{"formula": "Fe3Ni3Al2Si12", "sg": "Imm2", "xc": "r2SCAN", "volume [Å³ per atom]": 12.8}
{"formula": "K2Ra2V3F12", "sg": "I4/mmm", "xc": "r2SCAN+rVV10", "density [g/cm³]": 5.35, "energy above competing phases [meV/atom]": -9, "cohesive energy [eV/atom]": 5.06}
{"formula": "WLu2O5", "sg": "#12", "xc": "r2SCAN", "shear modulus [GPa]": 78, "Young's modulus [GPa]": 206}
{"formula": "orthorhombic PdTi martensite", "xc": "PBE", "calculated band gap [eV]": 0.00}
{"formula": "FeLi2SiO4", "sg": "#82", "xc": "r2SCAN+U", "density [g/cm³]": 3.22}
{"formula": "Ta2Tb3B10", "sg": "#12", "case": "spin-paired calculation", "xc": "PBE", "energy of formation [eV per atom]": -0.64}
{"formula": "AlK3P2", "sg": "#72", "xc": "HSE06", "calculated band gap [eV]": 1.60}
{"formula": "CaEuC2O6", "sg": "#148", "xc": "r2SCAN", "density [g/cm³]": 3.92, "energy above competing phases [meV/atom]": 25, "cohesive energy [eV/atom]": 6.04}
{"formula": "zavaritskite (BiOF)", "sg": "#129", "xc": "r2SCAN", "density [g/cm³]": 8.86, "energy above competing phases [meV/atom]": 20, "expt.": "density = 9.1 g/cm³ (E0_1 type)"}
{"formula": "CrCuOCl2", "sg": "#15", "xc": "PBE", "energy of formation [eV per atom]": -0.91}
{"formula": "AgSbSe2F6", "sg": "C2/c", "xc": "r2SCAN", "calculated band gap [eV]": 1.99}
{"formula": "NaVO5P", "sg": "#9", "xc": "r2SCAN", "largest atomic moment [μB]": 0.72, "magnetisation [T]": 0.00, "lead of parallel spins over the best other order [meV per magnetic atom]": -2}
{"formula": "TaN", "sg": "#191", "xc": "PBE", "energy of formation [eV per atom]": -0.71, "expt.": "formation enthalpy = -59 kcal/mol, or -1.28 eV/atom (B35 type, 298 K)"}
{"formula": "ScAuO2", "sg": "#166", "xc": "r2SCAN", "net moment [μB per atom]": 0.00}
{"formula": "BaCaTi2N4", "sg": "P4mm", "xc": "HSE06", "calculated least direct gap [eV]": 1.98, "density [g/cm³]": 4.66, "energy above competing phases [meV/atom]": 46}
{"formula": "NiIrZnGa", "sg": "R-3m", "xc": "r2SCAN", "net moment [μB per atom]": 0.00}